compound, symmetry, functional, permittivity at 633 nm (ε1), permittivity at 633 nm (ε2)
InAg2La, #194, r²SCAN, -3.9, 14
Mg2ScNb3N6, C2/m, r²SCAN, -0.95, 2.9
La2Rh3AuSn4, P-4m2, r²SCAN, -1.2, 12
SnPd4Mg2Sb, #166, r²SCAN, -0.20, 3.5
Ir2RhB2, #11, r²SCAN, 1.3, 20
Y3Rh2Sn4, C2/m, r²SCAN, 2.6, 19
ZnPtRhCa2, #44, r²SCAN, -0.48, 13
Ni13Er4C4, #65, r²SCAN, -0.86, 20
chromium gallium carbide, #194, r²SCAN, 6.4, 22
gadolinium nickel borocarbide, #139, r²SCAN, 2.7, 19
CuRh4La, #187, r²SCAN, -9.2, 28
W2V2Nb, #166, r²SCAN, -2.2, 27